tetragonal Ca3Cu4Ga4 in #121; PBEsol; near-Fermi-level density of states (DOS, window half-width ≈ 0.4 eV) 0.464 states/eV per atom
tetragonal Y3Pt12Ga in #123, Pt_i^×, 32-atom supercell; r2SCAN+D3(BJ)-ATM; near-Fermi-level density of states (DOS, window half-width ≈ 0.4 eV) 0.539 states/eV per atom
tetragonal SrMg6Ag2 in #123, K_Sr, 1 out of 4; LAK; near-Fermi-level density of states (DOS, window half-width ≈ 0.4 eV) 0.372 states/eV per atom
L12 PtNi3 in #221, Zn_Ni, 1 out of 24; PBEsol; near-Fermi-level density of states (DOS, window half-width ≈ 0.4 eV) 1.469 states/eV per atom; spin polarization near the Fermi level -48.60 %; total magnetization of the cell 17.55 μ_B; largest local spin magnetic moment μ_spin 0.740 μ_B
tetragonal MgTiPt6 in #123, W_Ti, 1 out of 4; WC; near-Fermi-level density of states (DOS, window half-width ≈ 0.4 eV) 0.543 states/eV per atom
monoclinic Ta2Nb5 in #12, V_Nb^× (next to 5 Nb and 3 Ta), 28-atom supercell; r2SCAN; near-Fermi-level density of states (DOS, window half-width ≈ 0.4 eV) 1.222 states/eV per atom
Zr2InAl in P4/mmm; rSCAN; near-Fermi-level density of states (DOS, window half-width ≈ 0.4 eV) 0.601 states/eV per atom
Cu3AsS4 in P-43m, B substituting for As, 1 in 4; BEEF-vdW; near-Fermi-level density of states (DOS, window half-width ≈ 0.4 eV) 0.478 states/eV per atom